Calculated properties

Compound; Symmetry; Case; Theory; Result
CaTiOF₄; C2/c, monoclinic; -; r2SCAN; net moment 0.0 μB/atom
KNaAg2Cl4; P4/mmm; -; r2SCAN; volume 24 Å³/atom
CuS (copper(II) sulphide); F4̄3m, cubic; -; r2SCAN+rVV10; net moment 0.0 μB/atom
Y₂MgGa₂; P4/mbm, tetragonal; -; r2SCAN; "density 4.86 g/cm³; energy above competing phases 18 meV/atom; cohesive energy 3.76 eV/atom; states at Fermi level 0.58 per eV per atom"
Rb₄Ta₃SbO₁₂; Pm, monoclinic; -; r2SCAN; net moment 0.0 μB/atom
TaO(PO₄) (tantalum oxide phosphate); P4̄m2, tetragonal; -; r2SCAN; energy of formation -2.8 eV/atom
Yb₄Rh₇Ge₆; Im3̄m, cubic; -; r2SCAN; "density 10.64 g/cm³; energy above competing phases 17 meV/atom; cohesive energy 4.97 eV/atom; states at Fermi level 1.34 per eV per atom"
CaAuGe; P63/mmc; -; r2SCAN; energy of formation -0.7 eV/atom
CaSeO₄ (calcium selenate); I4₁/a, tetragonal; -; HSE06+D3; volume 12 Å³/atom
SmVO4; I41/a; temperature: 300; r2SCAN; "lattice thermal conductivity in its best direction at 300 K by the Boltzmann equation in r2SCAN 7.24 W/(m K); mean lattice thermal conductivity with one isotope of each element at 300 K by the Boltzmann equation in r2SCAN 6.86 W/(m K); share of the heat-carrying phonons' scattering that is by four-phonon collisions at 300 K by the Boltzmann equation in r2SCAN 3 %; free path beyond which half of the heat is carried at 300 K by the Boltzmann equation in r2SCAN 33.3 nm; lattice thermal conductivity along a at 300 K by the Boltzmann equation in r2SCAN 7.24 W/(m K); lattice thermal conductivity along b at 300 K by the Boltzmann equation in r2SCAN 7.24 W/(m K)"
PbSn5N8; F-43m; -; DD-r2SCANH with spin-orbit coupling; calculated band gap 1.0 eV
InGaAl3As5; P1; -; r2SCAN+rVV10; energy of formation -0.5 eV/atom